compound  space group  case  functional  remark  result
Sr2Mn4PbGe3  Amm2  -  DFT (r2SCAN)  doubtful: it relaxed to a cell whose proportions differ from the given one's by over 8%  aggregate compressional wave velocity VP 4.075 km/s; polycrystalline transverse sound velocity 2.421 km/s; Debye temperature from elastic constants 283.1 K
Sn4AuCo  P4/mmm  -  PET-OMat-S (machine-learned potential)  without LO-TO splitting  highest phonon wavenumber at q = 0 (without LO–TO splitting) 162 1/cm
GaAgRhCa2  Imm2  with the lattice vectors of Ca2RhCuGa  MACE-MPA-0 (machine-learned potential)  -  frequency of the lowest Γ-point optical mode (negative values denote imaginary frequencies) 69.49 1/cm
Mn2CSb  P63/mmc  -  hybrid DFT (HSE06)  -  calculated band gap 0.00 eV
Pb2RuBaO6  R-3  -  hybrid DFT (HSE06)  -  formation energy -1.26 eV per atom
AlGaIn4N6  P3m1  -  DFT (r2SCAN)  -  formation energy -0.35 eV per atom
ordered Sn0.9Si0.1  R3m  +3% biaxial (0001) strain at constant perpendicular cell length  MGGAC  -  density of states N(E) averaged over approximately EF ± 0.2 eV 0.045 states/eV per atom
Al3TiN4  Pm-3m  -  PET-OMAD-S (machine-learned potential)  -  volume 8.6 Å³/atom
In2YCsI4Br2  P1  -1% uniaxial strain parallel to [001]  DFT (r2SCAN)  doubtful: the differences between the cells may be largely numerical noise or rounding  total energy per atom referenced to zero strain 0.142 meV atom⁻¹
RbCsIBr  Imm2  -  DD-PBE0  -  calculated band gap 6.37 eV
WVNbTa  F-43m  -  r²SCAN+D3(BJ)  -  volume 16.0 Å³/atom
AgBGeO4  I-4  -  DFT (r2SCAN)  -  formation energy -1.72 eV per atom
ordered Cd0.75Hg0.25Pt  I4/mmm  with the lattice vectors of Cd3Pt4Zn  HSE12  -  calculated band gap 0.00 eV
Na2GeN2  I4/mmm  +1.5% biaxial (100) strain at constant perpendicular cell length  SOGGA  without LO-TO splitting  highest phonon wavenumber at q = 0 (without LO–TO splitting) 941 1/cm
Sc6PdAuIn4  I4/mmm  -  PET-MAD-S 1.6 (machine-learned potential)  -  elastic stiffness c44 46.15 GPa; Poisson's ratio (Hill) 0.291; aggregate compressional wave velocity VP 4.061 km/s; polycrystalline transverse sound velocity 2.205 km/s; Debye temperature from elastic constants 264.8 K
Cu2Ca2PAs  P-6m2  -  mBEEF  doubtful: the gap is so narrow that the bands may be crossed or inverted  calculated band gap 0.13 eV
NaTbO2  I41/amd  +0.5% biaxial strain in the (001) plane  HISS  -  magnetic moment per atom 1.50 μ_B/atom
ZnSc2Zr3  P4/mmm  -  DFT (PBEsol)  without LO-TO splitting  highest phonon wavenumber at q = 0 (without LO–TO splitting) 190 1/cm
ZrTa2SiC2  P63mc  on the lattice of ZrTa2AlC2  r²SCAN-L  -  calculated band gap 0.00 eV
ordered SrBr1.5Cl0.5  P-4m2  -  DFT (PBEsol)  -  formation energy -2.34 eV per atom
LuYCsF7  Amm2  with the lattice vectors of CsLuScF7  DD-r²SCANH  -  calculated lowest direct bandgap 12.07 eV
NbS2F2  P-1  -  SevenNet-l3i5+D3(BJ) (machine-learned potential)  -  frequency of the lowest Γ-point optical mode (negative values denote imaginary frequencies) 119.7 1/cm
GeInSbSe  P3m1  with the lattice vectors of GeGaSbSe  HSE06+D3(BJ)  -  calculated lowest direct bandgap 0.659 eV
BaSi2 (barium disilicide)  P4332  biaxial ε∥ = +1%, (111) plane  DFT (LDA)  -  frequency of the lowest Γ-point optical mode (negative values denote imaginary frequencies) 53.36 1/cm